First-principles data

$\mathrm{P_{i}}$ migration in orthorhombic NiSi [Pnma, #62] (at rest P takes a site of Ni and pushes that atom out, at the highest saddle for diffusion within the (001) plane, P next to 4 Ni and 2 Si, host Ni displaced off the lattice sites) was studied in r2SCAN, where its net Bader charge of phosphorus equals -1.05 e and its volume of the P atom's Bader basin equals 15.2 Å^3.
the gas-phase reaction MgCl(NEtMe) → MgCl + NEtMe was studied in a collision-limit estimate on ωB97M-V//PBE0-D3(BJ) (remark: not checked against measurements), where its log10 k$_{∞}$ (s⁻¹), upper bound, 200 °C equals -13.7, its log10 k$_{∞}$ (s⁻¹), upper bound, 300 °C equals -8.1 and its log10 k$_{∞}$ (s⁻¹), upper bound, 400 °C equals -4.2.
Within LAK on r2SCAN geometries, a Zn atom (neighbours O at 1.99, 2.00, 2.01 and 2.04 Å; H at 1.70 Å; nearest metal Zn at 3.02 Å; 1.7 Å from the defect) at interstitial H (charge 0; as H on metal; nearest metals Zn at 1.7 Å, Zn at 1.7 Å, Zn at 3.3 Å, Ga at 3.4 Å and In at 3.5 Å) in amorphous InGaZnO_x (In/Ga/Zn molar ratio 1/1/4) (remark: a learned potential made the glass; the structure isn't a minimum in HSE06; the isotropic part lacks core polarization; this form is never the stable one in HSE06) is found to have a Fermi contact term a$_{iso}$ for ⁶⁷Zn of -47.3 MHz, a principal ⁶⁷Zn hyperfine coupling constant of smallest magnitude of -32.2 MHz, a ⁶⁷Zn HFC tensor principal value of intermediate magnitude of -42.8 MHz and a largest-magnitude ⁶⁷Zn A-tensor principal component of -67.0 MHz.
Within RPBE ΔSCF on r2SCAN+rVV10 geometries, a C atom (in C2H6N; bonded to 3 H and N; C-N 1.46 Å) of the adsorbed product of the step Ti(NMe2)4 → Ti(NMe2)3* + NMe2* on (2×2)-O/Ru(0001) (0.25 ML, hcp hollow) (coverage 0.99 per nm²) (remark: not checked against measurements; the product may have lower forms) is found to have a C 1s binding energy shift with respect to C bound to 3 H and one N in gas-phase TDMAT (work function of the adsorbate-free surface added) of -0.31 eV.
Within r2SCAN+rVV10 with spin–orbit coupling, Ru on Hf's site in free-standing monolayer 1T-HfS2 (remark: such values missed their lab check) is found to have a (-/2-) defect level above the top of the valence band of 1.40 eV, a (-/2-) defect level below the bottom of the conduction band of 0.16 eV and a vacuum-aligned ε(-1/-2) of -5.24 eV.
Within HSE06 (relaxed in HSE06), interstitial oxygen in amorphous indium gallium zinc oxide (In:Ga:Zn = 2:1:2) (at a site where it rests at charge 0 as a peroxide ion, with O bonded to Ga at 1.98 Å, In at 2.24 Å, and O bonded to Zn at 1.95 Å, Zn at 1.99 Å) (remark: a learned potential made the glass; not checked against measurements, and a related check on crystals missed; one site in one model) is found to have a (0/2-) defect level above the top of the valence band of 1.39 eV.
A Cl atom (in Cl2Si; bonded to Si; one of 2 alike) of reacted SiCl2 (inserted into a surface Si-O bond) on amorphous SiO$_{2}$ surface with OH at an areal density of 4.1 nm⁻² (coverage 0.69 per nm²) was studied in r2SCAN+rVV10 (remark: one small patch, and a learned potential made the glass; the surface is metastable, as it has a lower form; other products may be lower), where its d_Cl-Si equals 2.05 Å and its height h above the top non-H atom of the adsorbate-free slab equals -0.3 Å.
An In atom (bonded to 5 O; 3.99 Å from the defect) at an O vacancy holding two H (charge 0; as two H on metals; the missing O was bonded to 3 In and 1 Ga; nearest metals Ga at 1.9 Å, In at 2.3 Å, In at 2.3 Å, In at 2.4 Å and In at 3.5 Å) in amorphous InGaZnO_x (In/Ga/Zn molar ratio 5/1/3) was studied in HSE06 on r2SCAN geometries (remark: such values missed their lab check, which had only other elements; a learned potential made the glass), where its ¹¹⁵In quadrupole coupling C_Q (eQV_zz/h) equals -185 MHz.
Within rev-vdW-DF2, loss of one H atom from adsorbed CH$_{3}$ to the surface, forming CH$_{2}$* and H*, on Si-terminated WSi$_{2}$(112) in the tetragonal phase (remark: not checked against measurements; the surface itself rearranges) is found to have a Δ$_{r}$E for separately adsorbed species of 0.41 eV.
Within HSE06-D3(BJ)//r2SCAN+rVV10, the etch step (*Ge)3GeH + HF(g) + H2O(g) → (*Ge)2GeHF + *GeH + H2O(g) (HF breaking the Ge-Ge back bond, with H2O as the proton's relay) on (111) surface of germanium with every outermost atom terminated by a single hydrogen atom (1.25 nm² cell) (remark: r2SCAN+rVV10 missed its lab check on barriers) is found to have a ΔE‡ relative to the adsorbed reactants of 2.56 eV, a ΔE$_{TS}$ vs. isolated reactants of 1.92 eV and a reverse barrier from the adsorbed products of 1.47 eV.
Within ωB97M-V/SMD//B3LYP-D4, aqueous Ge–O bond hydrolysis in the SiGe oxide cluster model Ge(OH)$_{2}$F-OSiH$_{3}$ (3 further explicit waters, in pure water, associative path) (remark: this method missed its lab check) is found to have a Gibbs free energy of the reactant complex relative to the separated reactants at 25 °C of 11.9 kJ/mol, a free energy of the Ge–O bond-forming transition state TS1 relative to the isolated reactants at 25 °C of 18.0 kJ/mol, a relative free energy ΔG of the adduct IM1 at 25 °C (separated reactants taken as zero) of -3.0 kJ/mol, a ΔG(separated reactants → adduct Int2) at 25 °C of 17.3 kJ/mol, a relative free energy ΔG of the adduct INT3 at 25 °C with the separated reactants as reference of 16.1 kJ/mol and a Gibbs free energy of the fourth transition state (Ge-O bond cleavage) relative to the separated reactants at 25 °C of 25.0 kJ/mol.
Within optB88-vdW//rev-vdW-DF2, the reaction MoH2Cp2(g) + 2 NH3(g) → Mo(s) + 4 C2H4(g) + 2 HCN(g) (remark: this method missed its lab check, putting depositions too far uphill) is found to have an E$_{elec}$(products) − E$_{elec}$(reactants) of 3.68 eV, a free energy change of the reaction at 200 °C, 1 bar of each gas of 0.87 eV, a free energy change of the reaction at 300 °C, 1 bar of each gas of 0.32 eV and a free energy change of the reaction at 400 °C, 1 bar of each gas of -0.22 eV.